First-principles data

We ran r²SCAN on the (001) intermetallic Pd2Au3 surface (space group Cmcm) and found that its *OH adsorption energy ΔE from r2SCAN is 0.79 eV, its *OOH adsorption energy ΔE from r2SCAN is 3.94 eV and its r2SCAN adsorption energy difference (OH minus OOH) is -3.155 eV.
When the (110) intermetallic Zr2Cu surface (space group I4/mmm) is calculated with r²SCAN, the *OH adsorption energy ΔE from r2SCAN is -2.54 eV.
We ran r²SCAN on a (010) slab of cobalt palladium telluride (CoPd2Te2) (space group Ibam) and found that its *OH adsorption energy ΔE from r2SCAN is 1.15 eV, its *OOH adsorption energy ΔE from r2SCAN is 4.45 eV and its r2SCAN adsorption energy difference (OH minus OOH) is -3.299 eV.
When a (110) slab of titanium cobalt germanide (Ti4Co4Ge7) (space group I4/mmm) (slab: large) is calculated with r²SCAN, the *OH adsorption energy ΔE from r2SCAN is -0.79 eV.
When the (110) surface of Ca2PdAg (space group P4/mmm) is calculated with r²SCAN, the *OH adsorption energy ΔE from r2SCAN is -1.82 eV, the *OOH adsorption energy ΔE from r2SCAN is 1.56 eV and the r2SCAN adsorption energy difference (OH minus OOH) is -3.39 eV.
We ran r²SCAN on the (201) intermetallic MnNi6Zn surface (space group P4/mmm) and found that its *OH adsorption energy ΔE from r2SCAN is -0.81 eV.
We ran r²SCAN on a (100) slab of copper palladium oxide (Cu3PdO6) (space group P2/m) (slab: large) and found that its *OH adsorption energy ΔE from r2SCAN is 0.74 eV, its *OOH adsorption energy ΔE from r2SCAN is 3.81 eV and its r2SCAN adsorption energy difference (OH minus OOH) is -3.072 eV.
When the (100) surface of ScZr4N (space group C2/c) (slab: large) is calculated with r²SCAN, the *OH adsorption energy ΔE from r2SCAN is -2.98 eV.